Simulation summary

Cu on Si's site near the interface of pseudomorphic Si0.75Ge0.25 on Si(001), 2.0 Å into the Si from interface 1, at a site bonded to 4 Si by TASK (remark: one site in one model) => effective correlation energy U (charge 0) 0.24 eV, effective correlation energy U (charge -1) 0.52 eV, effective correlation energy U (charge -2) 0.37 eV
gaseous Pt(NH2)F5 by PW6B95-D3(BJ)//ωB97X-D3(BJ) (remark: the singlet is spin-contaminated, so the true gap may be twice this; strong spin-orbit coupling is left out) => energy of the singlet relative to the triplet 4.5 kJ/mol
out-diffusion of carbon at the (0001) face of titanium, 1.9 × 10¹⁴ C atoms/cm², migration from the most favorable site 2.15–4.3 Å deep to the most favorable one no deeper than 2.15 Å by BEEF-vdW + harmonic transition-state theory on rescaled rev-vdW-DF2 geometries and vibrations (remark: the same calculation in rev-vdW-DF2 missed its lab check; magnetic, but relaxed without spin; a whole plane shifted sideways, so it may depend on the slab's size) => log10 of the rate constant in s⁻¹ (200 °C) -4.8, log10 of the rate constant in s⁻¹ (300 °C) -1.7, log10 of the rate constant in s⁻¹ (400 °C) 0.5
bare Rh(111), Ru atom (bonded to H and 6 C, and to 3 Rh of the surface) of intact adsorbed Ru(EtCp)2, coverage 1.01 per nm² by r2SCAN+rVV10 (remark: partly dissociated, with a bond stretched by over 18%) => bond length Ru-H 1.90 Å, shortest bond length Ru-C 2.17 Å, longest bond length Ru-C 2.51 Å, shortest bond length Ru-Rh (to the surface) 2.60 Å, longest bond length Ru-Rh (to the surface) 2.68 Å, height above the adsorbate-free surface's top heavy atom 2.2 Å
beta-Ga2O3 (space group C2/m), Be on Ga's site, charge 0, spin 1/2, on the Ga site with 4 O at a mean 1.84 Å, about Cs symmetry, nucleus: O with 1 Be at 1.60 Å and 2 Ga at 1.83 to 1.94 Å, 2.69 Å from the atom with the most spin, mean of 2 alike by DD-PBE0 on HSE06 geometries => isotropic ¹⁷O hyperfine coupling a -2.98 MHz, axial ¹⁷O hyperfine coupling b (A∥ = a + 2b) -3.76 MHz, quadrupole coupling eQVzz/h of ¹⁷O 5.61 MHz, net spin on the atom (in its Voronoi cell) 0.019 electrons
Si/Ti-terminated TiSi(210) with one Si atom 0.7 Å below the surface replaced by P, axis convention b < c < a by BEEF-vdW on rescaled rev-vdW-DF2 geometries (remark: the same calculation in rev-vdW-DF2 missed its lab check on pure metals) => substitution energy (P taken from gaseous PH3 minus 3/2 H2, Si returned to solid Si) -0.87 eV, segregation energy (from the like site 5.0 Å deep, negative if this site is favored) -0.25 eV
amorphous In-Ga-Zn oxide (In:Ga:Zn = 1:1:4), O atom (bonded to 2 Ga and 2 Zn; to 2 Ga and 1 Zn without the defect; 3.07 Å from the defect) at an O vacancy with one H 4.2 Å away (charge -1; as H on metal; the missing O was bonded to 1 In and 3 Zn; the metals nearest to the vacant site are Ga at 1.5 Å, In at 1.8 Å, Zn at 2.5 Å, Zn at 2.6 Å and Zn at 3.3 Å) by r2SCAN (remark: not checked against measurements; a learned potential made the glass; metals trap two of the electrons, and in HSE06 such forms are almost never as stable as charge +1; without the cell's charged background, about 0.2 eV higher per unit of positive charge; with the core hole its sign may differ) => initial-state O 1s binding-energy shift (relative to its element's mean in the defect-free film) 0.14 eV, initial-state O 1s binding-energy shift (relative to the same atom without the defect) -0.05 eV
wurtzite OZn, interstitial Fe (Fe(i)), at the global minimum of its migration energy profile by PBEsol (remark: a rival form or path lies close; the supercell may bias an open shell's anisotropy; not checked against measurements) => lowest principal value of the elastic dipole (positive if it expands the crystal) (charge +2, Fermi level at the valence band top) 12.9 eV, middle principal value of the elastic dipole (positive if it expands the crystal) (charge +2, Fermi level at the valence band top) 15.5 eV, highest principal value of the elastic dipole (positive if it expands the crystal) (charge +2, Fermi level at the valence band top) 16.5 eV
c-In2O3, Mg-vacancy pair (Mg(In)–V(In)), 6-fold O-coordinated In site (mean distance 2.18 Å) and 6-fold O-coordinated In site (mean distance 2.19 Å), total magnetic moment 2 μB for q = 0 and 1 μB for q = -1 by HSE06 => mass-weighted displacement ΔQ between the charge states (0/-1) 4.56 amu^½ Å, largest displacement of an atom between the charge states (0/-1) 0.61 Å
zinc-blende AsGa (space group F-43m), N-vacancy pair (N(As)–V(As)), M_tot = 0 μ_B at q = +3, M_tot = 1 μ_B at q = +2 by r2SCAN (remark: one charge is never the lowest (negative U); one charge would lose its carrier to a band; such values missed their lab check) => emission width at 0 K (electron capture at charge +3) 0.12 eV
OH-terminated amorphous InGaZnO4 (6.9 OH nm⁻²), reaction O-H* + GaMe3 → O-GaMe2* + CH4 (first ligand exchange), lateral cell size 1.16 nm² by RPBE//r2SCAN+rVV10 (remark: r2SCAN+rVV10 missed its lab check on barriers; one patch of a glass that a learned potential made) => activation barrier (from the adsorbed state) 0.65 eV, transition-state energy (relative to the separated reactants) 0.41 eV, reverse barrier (from the adsorbed products) 1.66 eV
Ge(110), with one H on each top Ge atom, etch step (*Ge)(*GeH)2Ge• + CF4(g) → (*Ge)(*GeH)2GeF + CF3(g) (the dangling bond taking F from CF4), 1.36 nm² cell by transition-state theory on HSE06-D3(BJ)//r2SCAN+rVV10 (remark: this method missed its lab check on barriers; semilocal DFT tends to lower or remove radicals' barriers) => log10 of the rate of crossing the barrier in s⁻¹ (from the gas at 1 Torr, per free site, 25 °C) -24.1, log10 of the rate of crossing the barrier in s⁻¹ (from the gas at 1 Torr, per free site, 250 °C) -12.2, log10 of the rate of crossing the barrier in s⁻¹ (from the gas at 1 Torr, per free site, 600 °C) -5.6, log10 of the rate constant of crossing the barrier in s⁻¹ (from the adsorbed state, 25 °C) -15.7
alpha-Bi2Te3, interstitial Ag (Ag(i)) by DD-RSH-CAM + a hydrogenic model with r2SCAN's band mass (remark: a lower state may be missing; spin-orbit coupling matters here, and is left out; less sure for a partly filled d or f shell; this method missed its lab check) => transition level above valence band (+1/0) 0.70 eV, transition level below conduction band (+1/0) 0.00 eV
Mg-doped Si (Fd-3m, 7.7×10²⁰ cm⁻³, 1.56 at.% substitutional Mg), neutral dopants arranged periodically, fixed undoped r2SCAN cell, without spin-orbit interaction by HSE06 on r2SCAN geometries (remark: not checked against measurements) => calculated band gap of the undoped host 1.142 eV
amorphous Ga-Zn mixed oxide with a molar Ga-to-Zn ratio of 5:1, O atom (of a hydroxyl; neighbours Ga at 1.91 Å (which has 5 O), Zn at 1.91 Å (4 O); H at 0.977 Å; 0.98 Å from the defect) at interstitial H (charge -1; as a hydroxyl; nearest metals Ga at 2.3 Å, Zn at 2.4 Å, Ga at 2.6 Å, Ga at 3.1 Å and Zn at 3.2 Å) by r2SCAN ΔSCF (remark: a learned potential made the glass; metals trap two of the electrons; without the cell's charged background, about 0.2 eV higher per unit of positive charge) => core-level O 1s binding-energy shift (relative to its element's mean in the defect-free film) 0.85 eV
aqueous oxidation of the Si-P bond of SiH2(OH)-PH2 (a cluster model of phosphorus-doped silicon) by H2O2 with NH3, 3 extra waters included explicitly, relative to the preassociated etchant at 1 M, multistep oxidation path by ωB97M-V/SMD//B3LYP-D4 (remark: this method missed its lab check) => electronic energy of the reactant complex relative to the separated reactants -40.0 kJ/mol, electronic energy of the first transition state relative to the separated reactants (Si-O forms) -14.7 kJ/mol, electronic energy of the intermediate relative to the separated reactants (adduct) -34.5 kJ/mol, electronic energy of the second transition state relative to the separated reactants (P-O forms, Si-P breaks, O-O breaks and H transfer) -10.3 kJ/mol, electronic energy of the product complex relative to the separated reactants -440.1 kJ/mol